Calculated properties

SnZrSrBaO6 [#139] was studied in WC (remark: doubtful: it includes the strain energy of another functional's geometry), where its formation energy from the elements equals -3.0 eV per atom. Al2PSb [#8] was studied in DFT (PBEsol) (remark: doubtful: it includes the strain energy of another functional's geometry), where its formation energy from the elements equals -0.3 eV per atom.